Computed values

* orthorhombic Ba8RhPd3 [C222]: r²SCAN mean Bader basin volume (Ba) 44.9 Å³, mean Bader basin volume (Rh) 40.3 Å³, mean Bader basin volume (Pd) 44.5 Å³
* cubic Ti3Ta3N [Fd-3m]: r²SCAN mean Bader basin volume (Ti) 11.5 Å³, mean Bader basin volume (Ta) 20.6 Å³, mean Bader basin volume (N) 13.1 Å³
* rhombohedral LiY2TaO6 [R3]: r²SCAN mean Bader basin volume (Li) 3.5 Å³, mean Bader basin volume (Y) 12.8 Å³, mean Bader basin volume (Ta) 9.1 Å³, mean Bader basin volume (O) 15.1 Å³
* tetragonal Zr2GeAs3 [P-4m2]: r²SCAN mean Bader basin volume (Zr) 13.8 Å³, mean Bader basin volume (Ge) 18.4 Å³, mean Bader basin volume (As) 22.8 Å³
* Ca2Al2Sn2O9 [Pbcn]: r²SCAN mean Bader basin volume (Ca) 11.6 Å³, mean Bader basin volume (Al) 3.5 Å³, mean Bader basin volume (Sn) 10.2 Å³, mean Bader basin volume (O) 14.9 Å³
* hexagonal SmCuAl [P-62m]: r²SCAN mean Bader basin volume (Sm) 19.4 Å³, mean Bader basin volume (Cu) 22.5 Å³, mean Bader basin volume (Al) 17.5 Å³
* monoclinic NbPd4Au [C2/m]: r²SCAN mean Bader basin volume (Nb) 13.1 Å³, mean Bader basin volume (Pd) 15.7 Å³, mean Bader basin volume (Au) 17.5 Å³
* cubic Ni-I boracite (Ni3B7O13I): r²SCAN+U mean Bader basin volume (Ni) 10.3 Å³, mean Bader basin volume (B) 1.1 Å³, mean Bader basin volume (O) 11.2 Å³, mean Bader basin volume (I) 34.3 Å³
* MnB4O7 [Cmcm]: r²SCAN+U mean Bader basin volume (Mn) 10.2 Å³, mean Bader basin volume (B) 1.2 Å³, mean Bader basin volume (O) 11.3 Å³
* CaLaCuAu [F-43m]: r²SCAN mean Bader basin volume (Ca) 14.3 Å³, mean Bader basin volume (La) 23.4 Å³, mean Bader basin volume (Cu) 25.8 Å³, mean Bader basin volume (Au) 33.3 Å³
* Na2P2S6 [P21/m]: r²SCAN mean Bader basin volume (Na) 10.2 Å³, mean Bader basin volume (P) 10.3 Å³, mean Bader basin volume (S) 33.3 Å³
* lithiated spinel LiMnO2: r²SCAN+U mean Bader basin volume (Li) 3.0 Å³, mean Bader basin volume (Mn) 7.9 Å³, mean Bader basin volume (O) 13.1 Å³
* Mn2Pt9Ag [P4/mmm]: r²SCAN mean Bader basin volume (Mn) 9.5 Å³, mean Bader basin volume (Pt) 16.6 Å³, mean Bader basin volume (Ag) 13.4 Å³
* monoclinic PdPt3B2 [Pm]: r²SCAN mean Bader basin volume (Pd) 15.0 Å³, mean Bader basin volume (Pt) 17.1 Å³, mean Bader basin volume (B) 5.9 Å³
* trigonal NaPbCrF6 [P-31c]: r²SCAN+U mean Bader basin volume (Na) 7.9 Å³, mean Bader basin volume (Pb) 22.6 Å³, mean Bader basin volume (Cr) 7.5 Å³, mean Bader basin volume (F) 15.9 Å³
* Zn5Ga2 [Ibam]: r²SCAN mean Bader basin volume (Zn) 15.3 Å³, mean Bader basin volume (Ga) 17.4 Å³